Simulation summary

Formula	Space group	Theory	Result
EuSe₂	Immm	PBEsol+SOC	density of states within about 0.4 eV of the Fermi level 1.562 states/eV per atom; largest spin moment on one atom 6.243 μB; largest orbital moment on one atom, in size 0.604 μB
ScGe	P2₁/m	rMS-RPBEl	density of states within about 0.4 eV of the Fermi level 0.489 states/eV per atom